Simulation summary

According to PET-MAD (a learned potential), a (10-12) grain boundary in ruthenium with sulfur occupying interstice 1 and replacing the host atom at the compressed site has an energy of segregation per defect of -0.8 eV, a grain-boundary energy γ_GB of -0.755 J m-2 and a GB excess volume of 1.62 angstrom. At the r2SCAN (on a learned potential's structure, coarse mesh) level, a Σ11(332) grain boundary in Cu with C in hole 1, in a 2-fold cell shows an energy of segregation per defect of -1.03 eV. At the r2SCAN (on a learned potential's structure, mesh ang: 32) level, a Σ3(111) grain boundary in Cu with S for its roomy atom, in a 2-fold cell shows an energy of segregation per defect of 0.142 eV and a grain-boundary energy γ_GB of 0.233 J m-2.